CoPt₂S₄ in Imma
functional: DFT-r2SCAN
reflectance at 450 nm: 45 %
reflectance at 550 nm: 52 %
reflectance at 633 nm: 53 %
reflectance at 650 nm: 53 %

Cu2GeF6 in P42/mnm
functional: DFT-r2SCAN
enthalpy of formation: -1.93 eV/atom

BaAlPbH in P3m1
functional: r2SCAN+rVV10
calculated E_g: 0.69 eV

Au₄In₃Sb in Pmm2
functional: DFT-r2SCAN
CIE L*: 91
a* (CIELAB colour): 0.00
b*: 1
colour coordinate C* (CIELAB): 1